Crystal  Symmetry  System  Method  Remark  Result
tetragonal Ba2RuSnO6  P4/mmm  -  LDA  -  density of states within about 0.2 eV of the Fermi level 0.433 states/eV per atom
orthorhombic LaNi4Ge  Cmmm  -  r²SCAN  -  density of states within about 0.4 eV of the Fermi level 0.626 states/eV per atom
trigonal Zr3S3SeTe2  P31m  -  r2SCAN+D3(BJ)  -  volume 26 Å³ per atom
orthorhombic InGa3AsBi3  Amm2  -  MACE-MPA-0+D3(BJ) (machine-learned potential)  -  lowest optical phonon at the zone centre (negative if imaginary) 32.45 cm⁻¹
CdZn3Se3Te  Pmm2  +2.4% uniaxial strain along [010], other dimensions held  GGA-PBEsol  without LO-TO splitting  highest zone-center phonon 213 cm⁻¹
SnSiGe2  Pmc21  -  MACE-MPA-0 (machine-learned potential)  -  lowest optical phonon at the zone centre (negative if imaginary) 56.26 cm⁻¹
orthorhombic BaBi2S4  Cmcm  -  GGA-PBEsol  -  formation energy -0.9 eV per atom
Y2Au2Sn  Immm  -  MACE-MPA-0 (machine-learned potential)  -  lowest optical phonon at the zone centre (negative if imaginary) 37.16 cm⁻¹
rhombohedral Hf2AlC  R-3m  -  GGA-PBEsol  -  elastic constant C13 73.19 GPa; elastic constant C33 249.3 GPa; elastic constant C44 89.34 GPa; Poisson's ratio (Hill average) 0.215; longitudinal speed of sound in a polycrystal 5.172 km/s; transverse speed of sound in a polycrystal 3.117 km/s
trigonal CrTiWN3  P3m1  -  HSE  -  bulk modulus 353 GPa
hexagonal Rb4Na2AsP  P-6m2  -  GGA-PBEsol  -  elastic constant C33 19.47 GPa; elastic constant C44 9.73 GPa; Poisson's ratio (Hill average) 0.251; longitudinal speed of sound in a polycrystal 3.011 km/s; transverse speed of sound in a polycrystal 1.737 km/s; elastic Debye temperature 177.2 K
rhombohedral BeZn3S4  R3m  -  HSE  -  calculated band gap 3.8 eV
orthorhombic TaAu  Cmme  -  HSE  -  lowest optical phonon at the zone centre (negative if imaginary) 44.50 cm⁻¹
hexagonal Sc2SbBi  P6_3/mmc  (0001) in-plane biaxial strain of +1.5%, no out-of-plane cell relaxation  WC  -  density of states within about 0.2 eV of the Fermi level 0.235 states/eV per atom
ZrVW  P4/nmm  -  vdW-DF2  -  density of states within about 0.2 eV of the Fermi level 1.360 states/eV per atom
rhombohedral CaMgPCl  R-3m  -  rVV10  -  hole mass (harmonic mean over directions) 0.626 m_e; shear modulus (Hill average) 22.25 GPa; Young's modulus (Hill average) 55.38 GPa; elastic constant C11 87.85 GPa; elastic constant C12 32.64 GPa
monoclinic LaAs2P  Pm  -  GGA-PBEsol  -  formation energy -0.8 eV per atom
trigonal LaScNi2Sn2  P-3m1  +0.75% shear deformation between [11-20] and [0001]  MACE-MPA-0 (machine-learned potential)  -  lowest optical phonon at the zone centre (negative if imaginary) 59.79 cm⁻¹
rhombohedral Al4BAs5  R3m  -  GFN1-xTB (tight binding)  -  bulk modulus 80 GPa
cubic PtAg3  Pm-3m  +2% strain along [001], no Poisson relaxation  HISS  -  lowest optical phonon at the zone centre (negative if imaginary) 106.5 cm⁻¹
tetragonal Ta5Pd  P4/mmm  -  PET-OMat-S (machine-learned potential)  -  formation energy -0.1 eV per atom
trigonal Cu3Te2  P-3m1  -  GGA-PBEsol  -  phonon-limited resistivity at 300 K 18 μΩ cm
Mg3HgSe4  P-43m  +2.4% biaxial strain in the (111) plane, other dimensions held  r²SCAN  -  mean distance to the nearest neighbour 2.616 Å; shortest distance from Se to its first shell of neighbours 2.599 Å; longest distance from Se to its first shell of neighbours 2.725 Å
YScIn2N4  Pmm2  -  GW (G0W0@HSE06)  -  calculated smallest direct gap 2.638 eV